crystal & space group & case & functional & result \\
\hline
Cu6BeSe2 & P-4m2 & spin-orbit: if heavy & phonons alone in r²SCAN, at 300 K & phonon-limited electrical resistivity at 300 K (r2SCAN, including any spin-orbit correction) 26.71 μΩ·cm; conduction-electron mean free path at 300 K calculated with r2SCAN plus any correction for spin-orbit interaction 16.7 nm \\
Sc2CdZn & Fm-3m & spin-orbit: if heavy & phonons alone in r²SCAN, at 300 K & phonon-limited electrical resistivity at 300 K (r2SCAN, including any spin-orbit correction) 19.99 μΩ·cm; conduction-electron mean free path at 300 K calculated with r2SCAN plus any correction for spin-orbit interaction 6.0 nm \\
C₄NiSc₃ & #71 & spin-orbit: if heavy & phonons alone in r²SCAN, at 300 K & phonon-limited electrical resistivity at 300 K (r2SCAN, including any spin-orbit correction) 34.53 μΩ·cm; conduction-electron mean free path at 300 K calculated with r2SCAN plus any correction for spin-orbit interaction 9.4 nm \\
Pd2Au3 & C2/m & spin-orbit: if heavy & the Boltzmann equation for a metal (on r²SCAN's electron-phonon coupling, with PBEsol's spin-orbit correction) & phonon-limited electrical resistivity at 300 K (r2SCAN, including any spin-orbit correction) 2.90 μΩ·cm; phonon-limited resistivity at 300 K along the most conductive direction (r2SCAN, with any spin-orbit correction) 2.41 μΩ·cm; resistivity along the most resistive direction divided by that along the least resistive (r²SCAN, any spin-orbit correction included) 1.38; conduction-electron mean free path at 300 K calculated with r2SCAN plus any correction for spin-orbit interaction 48.1 nm; electron transport relaxation time τ_tr at 300 K (Drude model, r2SCAN, incl. any SOC correction) 56.0 fs; r2SCAN resistivity of a square wire of width 8 nm at 300 K, including any spin-orbit correction 15.9 μΩ·cm \\